At the hybrid DFT (HSE06) level, interstitial hydrogen near the interface of nitridated SiO2 on 4H-polytype SiC(11-20) (4.9 Å deep in the amorphous SiO2 measured from interface #2, number of bonds: 1 to O for charge +1 e, 1 to Si for charge -1 e) (remark: one site in one model; a metastable level; its depth differs with its charge; this method missed its lab check) shows a transition level above valence band of 4H-SiC (0/-1) of 1.64 eV, a transition level below conduction band of 4H-SiC (0/-1) of 1.49 eV, a transition level above valence band of amorphous SiO2 (0/-1) of 4.21 eV and a transition level below conduction band of amorphous SiO2 (0/-1) of 3.26 eV.